[GGA-PBE] MnNiP2S6 (space group C2): magnetic moment = 0.3 μB per atom
[r²SCAN] Ba2BiTaO6 (space group P4/mmm, No. 123): density of states within about 0.2 eV of the Fermi level = 0.087 states/eV per atom
[GGA-PBEsol] ordered In0.5Al0.5P0.5Sb0.5 (space group R3m, No. 160) (remark: doubtful: the gap is so narrow that the bands may be crossed or inverted): theoretical band gap = 0.1 eV
[GGA-PBEsol] ordered Ga0.75In0.25Sb (space group R3m, No. 160) (remark: doubtful: the cell isn't fully relaxed): shear modulus (Hill average) = 25.20 GPa, Young's modulus (Hill average) = 63.45 GPa, elastic constant C11 = 84.16 GPa, elastic constant C12 = 29.52 GPa, elastic constant C13 = 23.31 GPa, elastic constant C33 = 75.13 GPa
[PET-MAD-S 1.6+D3(BJ) (machine-learned potential)] InAl2NP2 (space group P3m1, No. 156) (remark: without LO-TO splitting): highest zone-center phonon = 559 cm⁻¹
[optB86b-vdW] Mo3SnS8 (space group Imm2, No. 44) (remark: doubtful: it includes the strain energy of another functional's geometry): formation energy = -0.7 eV per atom
[GGA-PBE] tetragonal PbVO3, treated as non-magnetic: density of states within about 0.4 eV of the Fermi level = 0.359 states/eV per atom
[GGA-PBEsol] TiN, under uniaxial strain of +1.6% in the [111] direction, other dimensions fixed: mean distance to the nearest neighbour = 2.114 Å, shortest distance from Ti to its first shell of neighbours = 2.114 Å, longest distance from Ti to its first shell of neighbours = 2.114 Å
[MS2] Cs2TeI6 (space group Fm-3m, No. 225): theoretical smallest direct gap = 1.795 eV
[GGA-PBEsol] CoHg5O6 (space group P3m1, No. 156): volume = 16 Å³ per atom
[revTPSS] CaPb2Zr3O9 (space group P4mm, No. 99), ε_biax = -1.5% in the (001) plane: theoretical band gap = 2.5 eV
[GGA-PBEsol] HfZr4N5 (space group I4/m): volume = 12 Å³ per atom